First-principles data

Crystal  Space group  Theory  Result
W3MoS8  P-6m2  r²SCAN+rVV10  ab-plane effective electron mass 0.48 m0; me*[001] 29 m0
KCr₃S₅  #12  r²SCAN  conduction-band effective mass at 4° from the a axis 2.0 m0; me*[010] 2.1 m0; electron mass 4° off the ab-plane normal 6.8 m0
CsKBe2Cl6  C2/c  r²SCAN+rVV10  electron mass 18° off the [101̄] direction 0.47 m0; me*[010] 0.53 m0; electron mass 6° off the [101] direction 0.56 m0
C14H30N8O4Pt  P-1  r²SCAN+rVV10  electron mass 5° off the [11̄1̄] direction 0.63 m0; effective mass of electrons at an angle of 24° to the normal of the (100) plane 5.2 m0; electron mass 17° off the [011̄] direction 24 m0
CsK₂LaV₂O₈  #11  r²SCAN  me*[010] 12 m0; out-of-plane (⊥ ab) electron effective mass m* 14 m0
PuHfBr₆  #12  r²SCAN+rVV10  electron mass 2° off the [101] direction 0.25 m0; electron mass 3° off the [101̄] direction 6.3 m0
RbNdF₄  #62  r²SCAN  me*[010] 0.53 m0; effective mass of electrons along the crystallographic a axis 0.64 m0; me*[001] 0.88 m0
SrAmO₄  #57  r²SCAN  effective mass of electrons along the crystallographic a axis 1.7 m0; me*[010] 5.9 m0; me*[001] 7.8 m0